Relaxed structures from a DFT study of In at the Σ7 (111) twist grain boundary in fcc Cu

They can include metastable forms and reference structures, such as a clean host or a free molecule. Learned potentials proposed many of the starting structures, and made any amorphous part.

A periodic cell (Cu272In), relaxed in r2SCAN with the first 42 atoms held:
273
Lattice="10.0342 5.7932 0 -10.0342 5.7932 0 0.9193 1.8469 27.0566" pbc="T T T"
Cu -2.649 2.04 0.041
Cu -4.966 2.892 0.038
Cu 1.723 2.892 0.038
Cu -0.711 3.716 0.015
Cu 5.978 3.716 0.015
Cu -7.898 6.226 0.034
Cu -1.209 6.226 0.034
Cu 5.481 6.226 0.034
Cu -5.994 7.833 0.041
Cu 0.696 7.833 0.041
Cu -1.621 8.685 0.038
Cu 2.634 9.509 0.015
Cu -0.296 1.278 0.087
Cu -3.052 4.601 0.088
Cu 3.637 4.601 0.088
Cu -5.489 5.315 0.107
Cu 1.201 5.315 0.107
Cu 7.89 5.315 0.107
Cu -3.64 7.071 0.087
Cu 3.049 7.071 0.087
Cu 0.293 10.394 0.088
Cu 1.228 2.668 24.914
Cu -2.705 5.989 24.91
Cu 3.984 5.988 24.91
Cu -4.551 7.746 24.891
Cu 2.138 7.746 24.891
Cu 8.828 7.746 24.891
Cu -2.117 8.461 24.914
Cu 4.572 8.461 24.914
Cu 0.64 11.782 24.91
Cu 3.565 3.552 24.982
Cu -0.69 4.374 24.962
Cu -5.063 5.232 24.956
Cu 1.626 5.232 24.956
Cu -6.964 6.836 24.963
Cu -0.274 6.836 24.963
Cu 6.415 6.836 24.963
Cu 0.22 9.345 24.982
Cu 6.91 9.345 24.982
Cu -4.034 10.167 24.962
Cu 2.655 10.167 24.962
Cu -1.718 11.024 24.956
Cu 2.633 1.781 2.116
Cu 0.251 2.625 2.108
Cu -2.138 3.428 2.105
Cu 4.552 3.43 2.106
Cu -4.52 4.259 2.131
Cu 2.169 4.259 2.131
Cu -6.938 5.091 2.112
Cu -0.25 5.091 2.111
Cu 6.44 5.091 2.113
Cu -9.315 5.936 2.127
Cu -2.625 5.937 2.127
Cu 4.065 5.936 2.129
Cu -5.021 6.745 2.129
Cu 1.669 6.744 2.13
Cu 8.357 6.743 2.131
Cu -0.711 7.573 2.116
Cu 5.979 7.573 2.118
Cu -3.093 8.42 2.108
Cu 3.597 8.418 2.109
Cu 1.208 9.222 2.104
Cu -1.176 10.052 2.131
Cu 1.2 1.503 4.176
Cu -1.187 2.325 4.175
Cu -3.573 3.149 4.18
Cu 3.116 3.151 4.178
Cu -5.965 3.984 4.177
Cu 0.722 3.983 4.175
Cu -1.671 4.807 4.172
Cu 5.019 4.808 4.177
Cu -4.055 5.638 4.182
Cu 2.635 5.637 4.186
Cu 9.323 5.636 4.185
Cu -6.448 6.462 4.178
Cu 0.242 6.46 4.176
Cu 6.931 6.461 4.182
Cu -2.143 7.298 4.176
Cu 4.546 7.297 4.18
Cu -4.531 8.122 4.175
Cu 2.16 8.119 4.174
Cu -0.227 8.943 4.176
Cu -2.622 9.778 4.179
Cu 1.676 10.6 4.172
Cu -0.235 1.215 6.237
Cu 1.676 2.869 6.236
Cu -0.717 3.697 6.233
Cu -3.104 4.524 6.237
Cu 3.587 4.523 6.242
Cu 1.199 5.349 6.238
Cu -5.489 5.354 6.238
Cu 7.89 5.353 6.246
Cu -7.88 6.18 6.232
Cu -1.191 6.179 6.228
Cu 5.499 6.18 6.241
Cu -3.576 7.013 6.234
Cu 3.112 7.009 6.24
Cu -5.967 7.836 6.237
Cu 0.725 7.83 6.233
Cu 7.411 7.832 6.243
Cu -1.664 8.665 6.237
Cu 5.022 8.663 6.242
Cu -4.058 9.494 6.239
Cu 2.634 9.491 6.234
Cu 0.245 10.316 6.236
Cu 0.23 2.594 8.291
Cu -2.157 3.416 8.3
Cu 4.542 3.413 8.305
Cu -4.54 4.24 8.302
Cu 2.153 4.232 8.302
Cu -6.922 5.07 8.293
Cu -0.236 5.07 8.29
Cu 6.459 5.073 8.305
Cu -2.623 5.899 8.285
Cu 4.065 5.894 8.3
Cu -5.003 6.731 8.293
Cu 1.68 6.716 8.298
Cu 8.37 6.727 8.309
Cu -7.403 7.55 8.295
Cu -0.711 7.545 8.289
Cu 5.975 7.551 8.307
Cu -3.099 8.389 8.296
Cu 3.582 8.382 8.302
Cu 1.196 9.194 8.289
Cu -1.186 10.032 8.304
Cu 0.72 11.688 8.29
Cu 1.163 1.505 10.325
Cu -1.665 4.792 10.342
Cu -4.044 5.6 10.345
Cu -6.402 6.445 10.337
Cu -2.153 7.274 10.338
Cu 1.667 10.543 10.321
Cu -1.213 2.325 10.372
Cu -3.597 3.123 10.376
Cu 3.108 3.115 10.376
Cu 0.713 3.971 10.358
Cu 5.033 4.787 10.355
Cu 2.634 5.587 10.357
Cu 0.255 6.435 10.356
Cu 6.947 6.449 10.374
Cu 4.527 7.271 10.355
Cu -4.523 8.11 10.369
Cu 2.143 8.078 10.366
Cu -0.248 8.891 10.357
Cu 4.061 9.75 10.369
Cu -2.617 9.76 10.369
Cu -0.712 11.397 10.365
Cu -0.691 3.717 12.442
Cu -3.024 4.462 12.407
Cu 3.656 4.479 12.41
Cu -1.187 6.211 12.365
Cu 5.501 6.208 12.376
Cu -3.596 6.929 12.393
Cu 3.075 6.909 12.406
Cu 9.663 6.981 12.42
Cu -1.738 8.626 12.447
Cu 2.668 9.382 12.441
Cu 0.215 10.184 12.402
Cu 1.629 2.945 12.455
Cu -5.384 5.277 12.458
Cu 1.208 5.343 12.457
Cu 7.886 5.317 12.46
In -7.888 6.19 12.512
Cu 0.71 7.802 12.469
Cu 7.377 7.834 12.478
Cu -5.892 7.872 12.474
Cu 4.982 8.623 12.458
Cu -4.022 9.504 12.453
Cu 2.637 2.434 14.623
Cu -1.736 3.264 14.582
Cu 0.684 4.1 14.575
Cu -3.655 4.974 14.628
Cu 3.03 4.982 14.629
Cu -5.509 6.587 14.601
Cu 1.184 6.6 14.594
Cu 7.883 6.593 14.587
Cu -3.088 7.456 14.635
Cu 3.606 7.464 14.636
Cu -0.714 8.212 14.592
Cu 5.98 8.21 14.61
Cu -5.083 9.071 14.598
Cu 1.593 9.073 14.6
Cu -2.647 9.885 14.573
Cu 4.03 9.889 14.578
Cu -0.296 10.773 14.647
Cu 0.279 1.659 14.662
Cu -1.233 5.702 14.659
Cu 5.462 5.704 14.668
Cu 2.123 11.484 14.913
Cu -0.27 3.019 16.676
Cu 2.118 3.83 16.673
Cu -2.183 4.643 16.687
Cu 4.5 4.647 16.692
Cu 0.227 5.483 16.674
Cu 6.92 5.477 16.672
Cu -4.072 6.319 16.687
Cu 2.609 6.329 16.683
Cu 9.303 6.32 16.694
Cu -1.691 7.132 16.685
Cu 4.999 7.136 16.69
Cu -5.995 7.957 16.687
Cu 0.688 7.955 16.683
Cu 7.39 7.956 16.677
Cu -3.617 8.804 16.67
Cu 3.072 8.816 16.673
Cu -1.23 9.604 16.669
Cu 5.476 9.609 16.67
Cu -6.421 5.474 16.758
Cu -8.384 7.162 16.766
Cu 1.131 10.412 16.779
Cu -3.125 3.542 18.748
Cu -0.737 4.381 18.747
Cu 5.949 4.377 18.742
Cu 1.654 5.212 18.744
Cu 4.04 6.034 18.748
Cu 6.432 6.855 18.744
Cu -4.562 7.687 18.745
Cu 2.127 7.694 18.744
Cu 8.821 7.691 18.746
Cu -2.18 8.512 18.742
Cu 4.517 8.518 18.742
Cu -1.69 10.994 18.743
Cu 1.167 2.738 18.768
Cu 3.555 3.547 18.75
Cu -5.017 5.2 18.77
Cu -2.645 6.028 18.75
Cu -6.945 6.861 18.782
Cu -0.263 6.855 18.75
Cu 0.2 9.325 18.778
Cu 2.609 10.168 18.779
Cu 0.691 11.826 18.786
Cu -1.693 3.268 20.813
Cu 0.698 4.11 20.817
Cu -3.597 4.922 20.824
Cu 3.085 4.928 20.814
Cu -1.217 5.749 20.816
Cu 5.472 5.749 20.81
Cu -5.517 6.583 20.823
Cu 1.168 6.587 20.81
Cu 7.859 6.583 20.808
Cu -3.131 7.406 20.806
Cu 3.561 7.411 20.804
Cu 10.249 7.413 20.819
Cu -7.433 8.241 20.827
Cu -0.75 8.232 20.824
Cu 5.948 8.236 20.812
Cu -5.042 9.062 20.811
Cu 1.647 9.06 20.825
Cu -2.649 9.894 20.807
Cu 4.047 9.893 20.822
Cu -0.263 10.716 20.828
Cu 2.128 11.542 20.833
Cu -0.246 3.004 22.867
Cu 2.136 3.835 22.892
Cu -2.162 4.633 22.889
Cu 4.525 4.635 22.885
Cu 0.217 5.483 22.88
Cu 6.906 5.48 22.876
Cu -4.09 6.308 22.868
Cu 2.598 6.311 22.863
Cu -8.386 7.119 22.875
Cu -1.699 7.116 22.871
Cu 4.993 7.118 22.867
Cu -6.009 7.963 22.886
Cu 0.678 7.962 22.886
Cu 7.37 7.962 22.881
Cu -3.592 8.794 22.861
Cu 3.099 8.794 22.866
Cu -1.213 9.624 22.892
Cu 5.483 9.623 22.892
Cu 1.179 10.427 22.893
Cu 3.563 11.272 22.884
Cu -0.749 12.103 22.868

A periodic cell (Cu272In), relaxed in r2SCAN with the first 42 atoms held:
273
Lattice="10.0342 5.7932 0 -10.0342 5.7932 0 0.9193 1.8469 27.0566" pbc="T T T"
Cu -2.649 2.04 0.041
Cu -4.966 2.892 0.038
Cu 1.723 2.892 0.038
Cu -0.711 3.716 0.015
Cu 5.978 3.716 0.015
Cu -7.898 6.226 0.034
Cu -1.209 6.226 0.034
Cu 5.481 6.226 0.034
Cu -5.994 7.833 0.041
Cu 0.696 7.833 0.041
Cu -1.621 8.685 0.038
Cu 2.634 9.509 0.015
Cu -0.296 1.278 0.087
Cu -3.052 4.601 0.088
Cu 3.637 4.601 0.088
Cu -5.489 5.315 0.107
Cu 1.201 5.315 0.107
Cu 7.89 5.315 0.107
Cu -3.64 7.071 0.087
Cu 3.049 7.071 0.087
Cu 0.293 10.394 0.088
Cu 1.228 2.668 24.914
Cu -2.705 5.989 24.91
Cu 3.984 5.988 24.91
Cu -4.551 7.746 24.891
Cu 2.138 7.746 24.891
Cu 8.828 7.746 24.891
Cu -2.117 8.461 24.914
Cu 4.572 8.461 24.914
Cu 0.64 11.782 24.91
Cu 3.565 3.552 24.982
Cu -0.69 4.374 24.962
Cu -5.063 5.232 24.956
Cu 1.626 5.232 24.956
Cu -6.964 6.836 24.963
Cu -0.274 6.836 24.963
Cu 6.415 6.836 24.963
Cu 0.22 9.345 24.982
Cu 6.91 9.345 24.982
Cu -4.034 10.167 24.962
Cu 2.655 10.167 24.962
Cu -1.718 11.024 24.956
Cu 2.634 1.781 2.115
Cu 0.25 2.626 2.107
Cu -2.139 3.429 2.106
Cu 4.552 3.43 2.106
Cu -4.52 4.259 2.131
Cu 2.169 4.259 2.131
Cu -6.939 5.09 2.11
Cu -0.251 5.09 2.111
Cu 6.44 5.091 2.115
Cu -9.315 5.936 2.125
Cu -2.625 5.937 2.127
Cu 4.065 5.936 2.13
Cu -5.02 6.745 2.129
Cu 1.669 6.742 2.13
Cu 8.357 6.743 2.131
Cu -0.71 7.572 2.115
Cu 5.978 7.573 2.119
Cu -3.092 8.42 2.109
Cu 3.597 8.417 2.109
Cu 1.208 9.22 2.104
Cu -1.176 10.052 2.131
Cu 1.199 1.504 4.171
Cu -1.189 2.327 4.174
Cu -3.574 3.15 4.183
Cu 3.117 3.15 4.177
Cu -5.966 3.982 4.175
Cu 0.72 3.983 4.175
Cu -1.672 4.808 4.173
Cu 5.02 4.807 4.18
Cu -4.054 5.638 4.182
Cu 2.634 5.634 4.188
Cu 9.322 5.636 4.182
Cu -6.447 6.462 4.173
Cu 0.241 6.457 4.178
Cu 6.93 6.461 4.184
Cu -2.142 7.297 4.177
Cu 4.545 7.295 4.183
Cu -4.528 8.121 4.174
Cu 2.159 8.115 4.174
Cu -0.228 8.94 4.176
Cu -2.621 9.777 4.181
Cu 1.675 10.598 4.167
Cu -0.238 1.217 6.229
Cu 1.675 2.871 6.229
Cu -0.72 3.701 6.232
Cu -3.104 4.525 6.243
Cu 3.588 4.52 6.245
Cu 1.198 5.347 6.244
Cu -5.487 5.352 6.232
Cu 7.889 5.352 6.247
Cu -7.881 6.178 6.219
Cu -1.191 6.179 6.237
Cu 5.498 6.179 6.244
Cu -3.571 7.012 6.234
Cu 3.11 7.005 6.244
Cu -5.963 7.835 6.231
Cu 0.721 7.825 6.235
Cu 7.409 7.834 6.246
Cu -1.665 8.662 6.242
Cu 5.02 8.662 6.244
Cu -4.056 9.492 6.244
Cu 2.631 9.486 6.228
Cu 0.242 10.311 6.229
Cu 0.224 2.6 8.276
Cu -2.156 3.414 8.308
Cu 4.541 3.409 8.309
Cu -4.538 4.238 8.306
Cu 2.151 4.231 8.306
Cu -6.92 5.065 8.27
Cu -0.238 5.07 8.302
Cu 6.457 5.071 8.308
Cu -2.622 5.897 8.301
Cu 4.063 5.891 8.302
Cu -4.993 6.728 8.281
Cu 1.677 6.715 8.308
Cu 8.368 6.726 8.309
Cu -0.714 7.544 8.304
Cu 5.973 7.548 8.309
Cu -7.401 7.55 8.272
Cu -3.1 8.384 8.306
Cu 3.579 8.379 8.304
Cu 1.191 9.188 8.281
Cu -1.189 10.028 8.304
Cu 0.714 11.685 8.265
Cu 1.158 1.504 10.272
Cu -6.394 6.445 10.29
Cu 1.674 10.549 10.282
Cu -1.205 2.314 10.38
Cu -3.591 3.115 10.38
Cu 3.098 3.103 10.376
Cu 0.712 3.963 10.366
Cu -1.665 4.786 10.365
Cu 5.025 4.783 10.36
Cu -4.047 5.598 10.361
Cu 2.634 5.588 10.364
Cu 0.254 6.435 10.374
Cu 6.947 6.442 10.376
Cu -2.157 7.274 10.364
Cu 4.526 7.27 10.357
Cu -4.533 8.103 10.379
Cu 2.143 8.089 10.376
Cu -0.245 8.9 10.372
Cu -2.621 9.757 10.373
Cu 4.061 9.756 10.364
Cu -0.707 11.39 10.353
Cu -7.872 6.218 12.134
Cu 1.618 2.837 12.442
Cu -3.054 4.459 12.417
Cu 3.639 4.45 12.416
Cu -1.193 6.207 12.389
Cu 5.501 6.207 12.38
Cu -3.623 6.932 12.416
Cu 3.062 6.925 12.412
Cu 9.77 6.926 12.395
Cu 4.976 8.635 12.446
Cu -4.031 9.487 12.44
Cu 2.661 9.471 12.431
Cu 0.308 10.253 12.387
Cu -0.689 3.69 12.458
Cu -5.479 5.322 12.452
Cu 1.216 5.306 12.456
Cu 7.912 5.316 12.462
Cu -5.978 7.817 12.47
Cu 0.711 7.811 12.471
Cu 7.414 7.821 12.476
Cu -1.712 8.647 12.461
In 2.111 11.518 14.536
Cu 0.182 1.735 14.647
Cu 2.645 2.529 14.612
Cu -1.764 3.289 14.595
Cu 0.683 4.114 14.58
Cu -3.629 4.982 14.648
Cu 3.043 5.003 14.635
Cu -5.415 6.635 14.594
Cu 1.176 6.568 14.592
Cu 7.856 6.592 14.59
Cu 3.623 7.438 14.643
Cu -3.057 7.457 14.647
Cu -0.715 8.189 14.609
Cu 5.988 8.196 14.598
Cu 1.604 8.969 14.59
Cu -5.077 9.085 14.585
Cu 4.115 9.833 14.574
Cu -2.683 9.876 14.57
Cu -0.399 10.721 14.619
Cu -1.227 5.703 14.684
Cu 5.463 5.706 14.673
Cu -0.274 3.032 16.692
Cu 2.118 3.846 16.684
Cu -2.181 4.647 16.711
Cu 4.501 4.651 16.695
Cu -6.428 5.478 16.713
Cu 0.228 5.488 16.694
Cu 6.921 5.474 16.677
Cu -4.068 6.321 16.703
Cu 2.608 6.334 16.691
Cu 9.298 6.317 16.682
Cu -1.691 7.131 16.709
Cu 5.007 7.136 16.696
Cu -8.392 7.174 16.728
Cu -5.996 7.967 16.682
Cu 0.689 7.952 16.693
Cu 7.394 7.956 16.681
Cu -3.622 8.802 16.675
Cu 3.083 8.808 16.675
Cu -1.238 9.598 16.677
Cu 5.486 9.606 16.68
Cu 1.138 10.417 16.726
Cu 5.95 4.379 18.746
Cu 6.433 6.858 18.749
Cu -4.565 7.69 18.749
Cu 2.127 7.698 18.75
Cu 8.823 7.691 18.747
Cu 4.516 8.518 18.746
Cu -1.689 10.998 18.744
Cu 1.17 2.737 18.761
Cu -3.125 3.542 18.758
Cu 3.557 3.549 18.752
Cu -0.736 4.385 18.763
Cu -5.027 5.201 18.76
Cu 1.655 5.216 18.755
Cu -2.648 6.03 18.767
Cu 4.04 6.036 18.752
Cu -6.949 6.861 18.76
Cu -0.263 6.861 18.764
Cu -2.182 8.516 18.752
Cu 0.205 9.336 18.764
Cu 2.607 10.173 18.758
Cu 0.695 11.828 18.761
Cu -1.693 3.269 20.819
Cu 0.7 4.108 20.82
Cu -3.602 4.923 20.824
Cu 3.087 4.927 20.819
Cu -1.218 5.751 20.825
Cu 5.472 5.751 20.813
Cu -5.52 6.584 20.817
Cu 1.168 6.589 20.817
Cu 7.859 6.586 20.81
Cu -3.132 7.41 20.812
Cu 3.56 7.411 20.807
Cu 10.251 7.412 20.813
Cu -7.432 8.239 20.822
Cu -0.748 8.24 20.823
Cu 5.945 8.237 20.817
Cu -5.041 9.064 20.814
Cu 1.647 9.064 20.819
Cu -2.648 9.899 20.811
Cu 4.043 9.895 20.816
Cu -0.26 10.721 20.821
Cu 2.127 11.544 20.822
Cu -0.245 3.003 22.867
Cu 2.137 3.833 22.893
Cu -2.164 4.634 22.89
Cu 4.526 4.636 22.887
Cu 0.217 5.482 22.882
Cu 6.906 5.482 22.878
Cu -4.092 6.31 22.867
Cu 2.598 6.311 22.865
Cu -8.385 7.119 22.872
Cu -1.698 7.119 22.872
Cu 4.992 7.119 22.869
Cu -6.008 7.963 22.885
Cu 0.679 7.964 22.886
Cu 7.369 7.963 22.883
Cu -3.591 8.797 22.863
Cu 3.097 8.795 22.865
Cu -1.211 9.627 22.892
Cu 5.48 9.624 22.892
Cu 1.18 10.429 22.89
Cu 3.562 11.273 22.881
Cu -0.748 12.105 22.866

A periodic cell (Cu272In), relaxed in r2SCAN with the first 42 atoms held:
273
Lattice="10.0342 5.7932 0 -10.0342 5.7932 0 0.9193 1.8469 27.0566" pbc="T T T"
Cu -2.649 2.04 0.041
Cu -4.966 2.892 0.038
Cu 1.723 2.892 0.038
Cu -0.711 3.716 0.015
Cu 5.978 3.716 0.015
Cu -7.898 6.226 0.034
Cu -1.209 6.226 0.034
Cu 5.481 6.226 0.034
Cu -5.994 7.833 0.041
Cu 0.696 7.833 0.041
Cu -1.621 8.685 0.038
Cu 2.634 9.509 0.015
Cu -0.296 1.278 0.087
Cu -3.052 4.601 0.088
Cu 3.637 4.601 0.088
Cu -5.489 5.315 0.107
Cu 1.201 5.315 0.107
Cu 7.89 5.315 0.107
Cu -3.64 7.071 0.087
Cu 3.049 7.071 0.087
Cu 0.293 10.394 0.088
Cu 1.228 2.668 24.914
Cu -2.705 5.989 24.91
Cu 3.984 5.988 24.91
Cu -4.551 7.746 24.891
Cu 2.138 7.746 24.891
Cu 8.828 7.746 24.891
Cu -2.117 8.461 24.914
Cu 4.572 8.461 24.914
Cu 0.64 11.782 24.91
Cu 3.565 3.552 24.982
Cu -0.69 4.374 24.962
Cu -5.063 5.232 24.956
Cu 1.626 5.232 24.956
Cu -6.964 6.836 24.963
Cu -0.274 6.836 24.963
Cu 6.415 6.836 24.963
Cu 0.22 9.345 24.982
Cu 6.91 9.345 24.982
Cu -4.034 10.167 24.962
Cu 2.655 10.167 24.962
Cu -1.718 11.024 24.956
Cu 2.63 1.789 2.117
Cu 0.248 2.634 2.108
Cu -2.142 3.436 2.104
Cu 4.548 3.436 2.107
Cu -4.524 4.267 2.131
Cu 2.166 4.267 2.133
Cu -6.943 5.1 2.111
Cu -0.252 5.098 2.112
Cu 6.436 5.098 2.112
Cu -9.318 5.945 2.127
Cu -2.628 5.944 2.126
Cu 4.061 5.943 2.129
Cu -5.025 6.752 2.13
Cu 1.666 6.751 2.131
Cu 8.354 6.751 2.129
Cu -0.714 7.58 2.116
Cu 5.974 7.58 2.117
Cu -3.097 8.426 2.108
Cu 3.593 8.426 2.108
Cu 1.204 9.229 2.105
Cu -1.18 10.059 2.131
Cu 1.193 1.52 4.177
Cu -1.194 2.341 4.172
Cu -3.581 3.165 4.176
Cu 3.109 3.166 4.182
Cu -5.974 4.001 4.176
Cu 0.716 3.999 4.179
Cu -1.676 4.821 4.172
Cu 5.013 4.822 4.177
Cu -4.062 5.653 4.182
Cu 2.628 5.652 4.187
Cu 9.316 5.652 4.182
Cu -6.455 6.478 4.179
Cu 0.236 6.476 4.178
Cu 6.923 6.475 4.178
Cu -2.15 7.311 4.176
Cu 4.538 7.311 4.179
Cu -4.538 8.136 4.177
Cu 2.153 8.135 4.175
Cu -0.235 8.957 4.177
Cu -2.63 9.791 4.177
Cu 1.668 10.617 4.172
Cu -0.246 1.238 6.234
Cu 1.666 2.892 6.243
Cu -0.724 3.717 6.234
Cu -3.113 4.546 6.231
Cu 3.577 4.545 6.244
Cu -5.498 5.379 6.237
Cu 1.191 5.374 6.243
Cu 7.877 5.373 6.237
Cu -7.891 6.204 6.234
Cu -1.2 6.198 6.231
Cu 5.487 6.201 6.239
Cu -3.587 7.034 6.237
Cu 3.1 7.032 6.242
Cu -5.978 7.858 6.243
Cu 0.714 7.855 6.237
Cu 7.397 7.856 6.233
Cu -1.677 8.684 6.236
Cu 5.009 8.687 6.237
Cu -4.068 9.514 6.241
Cu 2.621 9.516 6.234
Cu 0.232 10.339 6.233
Cu 0.223 2.614 8.301
Cu -2.169 3.444 8.29
Cu 4.528 3.443 8.309
Cu -4.55 4.27 8.293
Cu 2.14 4.263 8.307
Cu -6.927 5.106 8.29
Cu -0.246 5.092 8.295
Cu 6.442 5.102 8.302
Cu -2.638 5.924 8.285
Cu 4.048 5.926 8.3
Cu -5.018 6.761 8.302
Cu 1.664 6.753 8.306
Cu 8.344 6.761 8.288
Cu -7.416 7.578 8.306
Cu -0.727 7.569 8.289
Cu 5.954 7.583 8.297
Cu -3.116 8.415 8.301
Cu 3.565 8.416 8.301
Cu 1.182 9.236 8.296
Cu -1.206 10.06 8.293
Cu 0.705 11.72 8.287
Cu -1.683 4.822 10.339
Cu -4.07 5.635 10.347
Cu -2.182 7.299 10.342
Cu -0.273 8.915 10.338
Cu 1.7 10.628 10.322
Cu -0.755 11.463 10.318
Cu 1.172 1.516 10.359
Cu -1.232 2.364 10.356
Cu 3.089 3.148 10.38
Cu -3.611 3.158 10.362
Cu 0.702 3.986 10.368
Cu 5.01 4.829 10.357
Cu 2.612 5.63 10.359
Cu -6.43 6.484 10.367
Cu 0.235 6.458 10.363
Cu 6.91 6.494 10.362
Cu 4.502 7.316 10.352
Cu -4.551 8.146 10.38
Cu 2.125 8.135 10.377
Cu -2.644 9.793 10.371
Cu 4.057 9.79 10.361
Cu -0.336 1.299 12.387
Cu -0.713 3.771 12.444
Cu -3.068 4.506 12.389
Cu 3.62 4.506 12.4
Cu 7.791 5.391 12.448
Cu -1.23 6.237 12.372
Cu -7.826 6.317 12.404
Cu 5.449 6.264 12.385
Cu -3.662 6.961 12.402
Cu 3.048 6.96 12.405
Cu 1.621 2.906 12.457
Cu -5.481 5.338 12.452
Cu 1.201 5.333 12.461
Cu 0.707 7.767 12.475
Cu -5.963 7.877 12.48
Cu 7.372 7.874 12.473
Cu -1.805 8.623 12.459
Cu 4.986 8.675 12.453
Cu -4.073 9.541 12.457
Cu 2.71 9.483 12.457
In 0.26 10.324 12.514
Cu 2.64 2.369 14.592
Cu -1.718 3.235 14.585
Cu 0.706 4.05 14.571
Cu -3.633 4.941 14.637
Cu 3.054 4.932 14.645
Cu -5.492 6.564 14.583
Cu 1.209 6.555 14.604
Cu 7.903 6.577 14.6
Cu -3.058 7.412 14.638
Cu 3.643 7.409 14.64
Cu -0.701 8.178 14.609
Cu 5.995 8.174 14.602
Cu -5.07 9.024 14.601
Cu 1.647 9.003 14.631
Cu -2.63 9.853 14.576
Cu 4.067 9.853 14.577
Cu 0.286 1.604 14.655
Cu -1.199 5.664 14.653
Cu 5.495 5.654 14.654
Cu 2.134 11.44 14.684
Cu -0.311 10.735 14.876
Cu -0.254 2.99 16.673
Cu 2.136 3.785 16.665
Cu -2.168 4.619 16.688
Cu 4.524 4.616 16.691
Cu -6.437 5.445 16.681
Cu 0.247 5.449 16.675
Cu 6.948 5.446 16.676
Cu -4.07 6.29 16.683
Cu 2.628 6.292 16.689
Cu -8.364 7.097 16.7
Cu -1.677 7.093 16.694
Cu 5.027 7.096 16.69
Cu -5.985 7.927 16.677
Cu 0.708 7.929 16.692
Cu 7.399 7.94 16.684
Cu -3.603 8.768 16.673
Cu 3.106 8.77 16.681
Cu -1.227 9.55 16.744
Cu 5.488 9.579 16.67
Cu 9.304 6.326 16.767
Cu 1.198 10.401 16.761
Cu 1.181 2.7 18.743
Cu 3.568 3.522 18.745
Cu -0.726 4.361 18.747
Cu -5.021 5.178 18.746
Cu 1.667 5.182 18.741
Cu 4.055 6.007 18.75
Cu 6.448 6.832 18.748
Cu -4.555 7.664 18.744
Cu 2.143 7.668 18.749
Cu 4.535 8.488 18.745
Cu -4.069 10.146 18.744
Cu -3.118 3.527 18.752
Cu -2.642 6.005 18.752
Cu -6.937 6.831 18.75
Cu -0.249 6.834 18.751
Cu 8.826 7.684 18.772
Cu -2.173 8.48 18.766
Cu 0.226 9.31 18.782
Cu 2.632 10.144 18.769
Cu -1.68 10.973 18.774
Cu 0.711 11.803 18.784
Cu -1.688 3.26 20.822
Cu 0.706 4.089 20.808
Cu -3.596 4.909 20.819
Cu 3.094 4.909 20.813
Cu -1.211 5.736 20.814
Cu 5.481 5.732 20.812
Cu -5.514 6.566 20.81
Cu 1.177 6.568 20.81
Cu 7.866 6.57 20.821
Cu -3.127 7.389 20.813
Cu 3.571 7.392 20.806
Cu 10.258 7.398 20.818
Cu -7.426 8.221 20.813
Cu -0.738 8.218 20.827
Cu 5.958 8.22 20.815
Cu -5.034 9.046 20.81
Cu 1.661 9.044 20.825
Cu -2.641 9.878 20.82
Cu 4.057 9.876 20.817
Cu -0.25 10.702 20.835
Cu 2.139 11.526 20.826
Cu -0.242 2.996 22.866
Cu 2.14 3.824 22.888
Cu -2.161 4.629 22.889
Cu 4.529 4.627 22.885
Cu 0.221 5.473 22.877
Cu 6.909 5.472 22.88
Cu -4.09 6.3 22.866
Cu 2.602 6.301 22.863
Cu -8.381 7.111 22.872
Cu -1.694 7.109 22.872
Cu 4.998 7.109 22.868
Cu -6.006 7.954 22.881
Cu 0.684 7.953 22.886
Cu 7.374 7.955 22.886
Cu -3.59 8.786 22.865
Cu 3.105 8.785 22.866
Cu -1.206 9.616 22.895
Cu 5.486 9.616 22.891
Cu 1.187 10.419 22.894
Cu 3.567 11.264 22.881
Cu -0.743 12.096 22.871
